When a vacancy of Hf in HfO2 (Pca21) (net spin 1 μB at charge -3 and 0 μB at charge -4, in a metastable form at charge -4) is calculated with r2SCAN (remark: one charge is never the lowest (negative U); such values missed their lab check), the structural relaxation energy of the q = -3 state from the atomic positions of the q = -4 state is 0.82 eV, the Huang–Rhys S of the final charge state -3 after a vertical transition at the geometry of charge state -4 is 23, the 1D effective phonon energy ħΩ, charge -3, -3/-4 CCD is 26 meV, the structural relaxation energy of the q = -4 state from the atomic positions of the q = -3 state is 1.53 eV, the Huang–Rhys S of the final charge state -4 after a vertical transition at the geometry of charge state -3 is 46 and the 1D effective phonon energy ħΩ, charge -4, -3/-4 CCD is 29 meV. We ran harmonic transition-state theory on optB88-vdW//rev-vdW-DF2 on the reaction MoOCl4* + SiH3* → MoOCl3* + SiH3Cl* on Mo(321) (remark: the same calculation in rev-vdW-DF2 missed its lab check on barriers; only an estimate, as no saddle converged; further bonds break past the saddle) and found that its log10 of the forward rate constant in s⁻¹ at 200 °C, per site at unit coverages is 6.3, its log10 of the forward rate constant in s⁻¹ at 300 °C, per site at unit coverages is 7.5, its log10 of the forward rate constant in s⁻¹ at 400 °C, per site at unit coverages is 8.3 and its common logarithm of the rate constant of the back reaction in s⁻¹ per site, at 300 °C and unit coverages is 8.5. We ran HSE06 + Boltzmann transport with a constant mean free path on SrPb (Cmcm) (r2SCAN structure, axes c < a < b) (remark: the same calculation in r2SCAN missed its lab check; a component's sign depends on the scattering that is assumed; so anisotropic that a polycrystal's value can lie far from the mean) and found that its ordinary low-field Hall coefficient R_H for B ∥ a at 295 K (negative for electrons) is -23.2 ×10⁻¹⁰ m³/C, its initial slope dρ_H/dB of the ordinary Hall resistivity for B ∥ b at 295 K (negative if electron-like) is 1.43 ×10⁻¹⁰ m³/C, its low-field ordinary R_H (295 K, H ∥ c) is -9.32 ×10⁻¹⁰ m³/C and its direction-averaged ordinary low-field Hall coefficient R_H at 295 K (negative for electrons) is -10.4 ×10⁻¹⁰ m³/C. We ran PBEsol on a single adatom of Cu on Ru(0001) with one quarter of its top-layer sites taken by Mo (remark: not checked against measurements; the added element's arrangement is assumed) and found that its activation energy for adatom hopping along the easiest direction is 0.234 eV. When a regular Hf-O bond near the interface of HfO2/nitrided SiO2 on Si(001) (1.1 Å into the amorphous SiO2 from interface 2, the first interface of SiO2 with HfO2, total charge 0, reaction: Hf-O + H2O → Hf-OH + H-O) is calculated with HSE06 (remark: one path at one site in one model; the end is hardly a minimum; no saddle lies above both ends; not checked against measurements), the activation energy for the reverse reaction, E_a,r is 0.00 eV. We ran r2SCAN on an In atom (neighbours O at 2.08, 2.12, 2.15, 2.17, 2.33 and 2.46 Å; nearest metal Zn at 2.97 Å; 5.21 Å from the defect) at an O vacancy (charge +1; the missing O was bonded to 4 Zn; nearest metals Zn at 1.8 Å, Zn at 1.9 Å, Zn at 2.0 Å, Zn at 2.5 Å and Zn at 3.2 Å) in a-InZnO (In:Zn = 1:5) (remark: a learned potential made the glass; this form is never the stable one in HSE06) and found that its atomic s spin population ρ_s in the PAW sphere is 0.001 electrons, its p spin population ρ_p inside the atom's PAW sphere is 0.001 electrons and its d-projected spin population within the atomic PAW sphere is 0.001 electrons. When gaseous NHSiMe3 (name: trimethylsilylaminyl radical) is calculated with PBE0-D3(BJ)//ωB97X-D3(BJ) (remark: this method's mean absolute error is over its lab check's limit), the EA_ad is 1.64 eV. We ran r2SCAN on L21 Pd2HfAl (remark: not checked against measurements; the lattice has imaginary phonons at 295 K in one or more functionals) and found that its resistivity–mean free path product, constant-λ approximation is 11.1 ×10⁻¹⁶ Ω m². We ran LAK on r²SCAN geometries on a Zn atom (bonded to 4 O; 3.51 Å from the defect) at an O vacancy (charge +2; the missing O was bonded to 2 In and 2 Ga; nearest metals Ga at 2.3 Å, In at 2.3 Å, Ga at 2.6 Å, In at 2.6 Å and In at 3.4 Å) in amorphous 4:2:3 indium-gallium-zinc oxide (remark: such values missed their lab check; a learned potential made the glass) and found that its QCC C_Q for Zn-67 is -21.2 MHz. We ran LDA on a TiO2/SiO2 superlattice (rutile phase, (101) stacking) (2 and 1 cation planes in turn, stress-free, space group P21/c) (remark: not checked against measurements) and found that its calculated band-gap energy is 2.0 eV. When dangling bond on a silicon atom with two Si and one O nearest neighbors, in the vicinity of the Al2O3/Si(001) interface (0.6 Å into the Si from interface 1, the upper (001) face of Si against Al2O3, total charge 0, reaction: Si-H → bare Si + H in a nearby bond) is calculated with RPBE + transition-state theory with a kT/h prefactor (remark: one path at one site in one model; more than one step, with one saddle converged; the same calculation in HSE06 missed its lab check), the decadic logarithm of the forward rate constant in 1/s, corrected for zero-point energy, at 125 °C is -19.8, the decadic logarithm of the forward rate constant in 1/s, corrected for zero-point energy, at 400 °C is -6.2, the log10 of the backward rate constant in s⁻¹, including ZPE correction, at 125 °C is 4.3 and the log10 of the backward rate constant in s⁻¹, including ZPE correction, at 400 °C is 8.1. When a Li-for-Si substitution in zinc-blende Ge0.5Si0.5 is calculated with HSE06 (remark: may be too deep; a charge may not be stable), the trap level E_t − E_v (2-/3-) is 1.02 eV and the trap depth E_c − E_t (2-/3-) is 0.08 eV.